DFT results

| crystal | space group | system | method | result |
|---|---|---|---|---|
| Zn2Mg2Se3Te | Cm | - | HSEsol | calculated smallest direct gap 2.390 eV |
| Mo2S2SeTe | Cm | -2% biaxial strain in the (100) plane | r²SCAN+rVV10 | calculated band gap 0.84 eV |
| Sc3As2S | Immm | - | DFT-PBEsol | lowest optical phonon at the zone centre (negative if imaginary) 111.0 cm⁻¹ |
| Ti2WIn | P4/mmm | - | HSE03+SOC | volume 17.3 Å³ per atom |
| AlMo2Ti | F-43m | - | MACE-MPA-0 (machine-learned potential) | lowest optical phonon at the zone centre (negative if imaginary) 149.5 cm⁻¹ |
| CoWZrSi2 | I-4m2 | -1.5% (110) biaxial strain | DFT-r2SCAN | calculated band gap 0.00 eV |
| CoCr2 | Fd-3m | -0.5% (111) biaxial strain | DFT (LDA) | energy relative to the unstrained cell 0.770 meV/atom; mean in-plane stress, positive in tension -2.127 GPa |
| AlW2Mo3 | P4/mmm | - | DFT-r2SCAN | density 12.11 g/cm³; mean distance to the nearest neighbour 2.708 Å; lattice constant a 3.164 Å; lattice constant c 9.346 Å; mean distance from the Mo site to its 14 nearest neighbours 2.907 Å |
| Ge3STe2 | Cm | - | r²SCAN+rVV10 | volume 25.1 Å³ per atom |
| BaTiNb2O8 | P-3m1 | - | DFT-r2SCAN | mean electron effective mass 1.25 electron masses |
| HfOSe | P4/nmm | same cell size and shape as HfOS | DFT-r2SCAN | mean distance to the nearest neighbour 2.352 Å; mean distance from the Se site to its 13 nearest neighbours 2.895 Å |
| hexagonal tungsten carbide | - | -1.5% (11-20) biaxial strain | DFT-r2SCAN | strain normal to the (11-20) plane 0.922 % |